[r2SCAN] TlSn2P3O12 [R-3c]: average electron effective mass = 0.56 m₀
[r2SCAN] Ta3Cr8In [P3m1]: bulk modulus K = 239 GPa
[r2SCAN+rVV10] TlAsCl4 [P21/c]: As–Cl nearest-neighbor distance = 2.20 Å, Tl–Cl nearest-neighbor distance = 3.08 Å
[r2SCAN+U+rVV10 shifted to the HSE06 gap] NH4CoPO4·H2O [Pmn21]: RI (long-wavelength limit) = 1.62, ε∞ = 2.64, n(589 nm) = 1.64, zero-frequency electronic birefringence Δn(0) = 0.031, optical anisotropy Δn (589 nm) = 0.032, Abbe number = 65